{"formula": "Ti₃WGe₄Sb₄", "sg": "P4/nmm", "xc": "DFT (r2SCAN)", "formation energy [eV/atom]": -0.27}
{"formula": "Ba₂Ta₂O₇", "sg": "Cmcm", "xc": "DFT (r2SCAN)", "magnetic moment [μB/atom]": 0.00}